Simulation summary

PBEsol run on NiCu (P4/nmm) finished: energy of formation = 0.0 eV/atom
PBE run on ordered Ga0.25Al0.75(100) surface (P21/m), t_film = 19.9 Å finished: density of states within about 0.2 eV of the Fermi level = 0.396 states/eV per atom